{"formula": "non-crystalline Se60Si25Te15", "xc": "r²SCAN", "remark": "a learned potential made the glass", "static relative permittivity": 7.612}
{"formula": "non-crystalline Ga0.57In0.43O1.5", "xc": "r²SCAN", "remark": "a learned potential made the glass", "static relative permittivity": 14.569}
{"formula": "non-crystalline HfO2-Ta2O5 (molar ratio 77.3:22.7)", "xc": "r²SCAN", "remark": "a learned potential made the glass", "static relative permittivity": 20.059}
{"formula": "non-crystalline Al2O3-Nb2O5 (molar ratio 89:11)", "xc": "r²SCAN", "remark": "a learned potential made the glass", "static relative permittivity": 10.177}